* beta-Si3N4 (space group P6_3/m), V_Si–V_N, q = 0, S = 1/2, 3-fold coordinated N site with a mean Si–N distance of 1.73 Å, approximate Cs symmetry: DFT-HSE06 total net spin on nitrogen atoms 0.98 electrons, total net spin on silicon atoms 0.02 electrons